With r²SCAN, we obtain for tetragonal Fe8Pt (I4/mmm) a largest atomic moment of 2.91 μB, a magnetisation of 2.37 T, a size of the spin polarisation at Fermi level of 42 % and a lead of parallel spins over the best other order of 195 meV per magnetic atom.